How well do first-principles methods describe NaCu5S3 (P6322)?

### Band gap
| source | value | notes |
|---|---|---|
| DFT-PBE | 0.00 eV | calculated |
| DFT-HSE06 | 0.00 eV | calculated |
| r2SCAN+rVV10 | 0.00 eV | calculated |
| DFT-r2SCAN | 0.00 eV | calculated |
| measured | 0.49 eV | optical gap, hydrothermally synthesised, diffuse reflectance |